First-principles data

- rock-salt PbSe (space group Fm-3m, no. 225), (001) face, d_slab = 18.6 Å: WC ionization potential 4.60 eV
- Mg2Ag (space group I4/mmm), (001) surface, 5.0 Å film: r2SCAN+D3(BJ) (remark: doubtful: the k-mesh, or the interpolation on it, may be too coarse) density of states within about 0.2 eV of the Fermi level 0.421 states/eV per atom